DFT results

Crystal; Symmetry; Case; Functional; Average DOS within approximately ±0.2 eV of the Fermi level [states/eV per atom]; DOS spin polarization near EF [%]; Largest local magnetic moment (spin contribution) [μB]
CrPd3; I4/mmm; -2.4% biaxial strain in the (001) plane, other dimensions held; WC; 1.175; 57.33; 2.475